DFT results

At the r²SCAN+rVV10 level, CsK2SiF7 [P4/mbm] shows a magnetic moment of 0.00 μB/atom. According to r²SCAN+U, CuMnTeO6 [C2] (remark: the magnetic order is undecided) has a magnetic moment of 0.22 μB/atom. At the r²SCAN+U+rVV10 level, Cu<sub>2</sub>V<sub>4</sub>O<sub>11</sub> [C2/m, #12] shows a magnetic moment of 0.00 μB/atom. At the r²SCAN+rVV10 level, ScAlSiTe [P-3m1] shows a magnetic moment of 0.00 μB/atom. According to HSE06, K<sub>2</sub>Nb<sub>4</sub>Mo<sub>2</sub>O<sub>17</sub> [P-3m1, #164] has a magnetic moment of 0.00 μB/atom. At the r2SCAN level, Pd<sub>8</sub>Zr<sub>33</sub>N<sub>30</sub> [P-1, #2] shows a magnetic moment of 0.00 μB/atom. At the r²SCAN+rVV10 level, Ba3PtO [Pm-3m] shows a magnetic moment of 0.00 μB/atom. According to HSE06+D3, In<sub>3</sub>P<sub>3</sub>Se<sub>4</sub>S<sub>8</sub> [C2, #5] has a magnetic moment of 0.00 μB/atom. At the r2SCAN level, KMn15S15Cl [Cm] shows a magnetic moment of 0.16 μB/atom. At the r2SCAN level, NaHf2SnB3 [P-3m1] shows a magnetic moment of 0.00 μB/atom. According to r2SCAN, Mg<sub>3</sub>AsN [I4/mcm, #140] has a magnetic moment of 0.00 μB/atom. At the r2SCAN level, Ca<sub>12</sub>IrPb<sub>4</sub> [Im-3m, #229] shows a magnetic moment of 0.00 μB/atom.